At the r²SCAN level, an In atom (bonded to 6 O; 3.23 Å from the defect) at interstitial H (charge -1; as H on metal; nearest metals Zn at 1.6 Å, Zn at 1.7 Å, In at 3.2 Å, In at 3.2 Å and Ga at 3.3 Å) in amorphous InGaZnO4 (remark: such values missed their lab check, which had only other elements; a learned potential made the glass; usually not the lowest form at this charge) shows a C_Q(¹¹⁵In) of 323 MHz and an EFG tensor asymmetry of 0.85. At the LAK on r2SCAN geometries level, an In atom (neighbours O at 2.09, 2.23, 2.24, 2.34 and 2.58 Å; H at 1.83 Å; nearest metal In at 3.19 Å; 1.83 Å from the defect) at an O vacancy holding one H (charge -1; as H on metal; the missing O was bonded to 3 In; nearest metals In at 1.4 Å, In at 1.9 Å, In at 2.3 Å, In at 3.1 Å and In at 3.8 Å) in amorphous In2O3 (remark: such values missed their lab check, which had only other elements; a learned potential made the glass; metals trap two of the electrons, and in HSE06 such forms are almost never as stable as charge +1; the sign means little, as η is near 1) shows a C_Q(¹¹⁵In) of 319 MHz and an EFG tensor asymmetry of 0.90.